Calculated properties

| Compound | Symmetry | Functional | Theoretical electronic band gap [eV] |
|---|---|---|---|
| K₂RhInH₆ | No. 225 | DFT-HSE06 | 0.91 |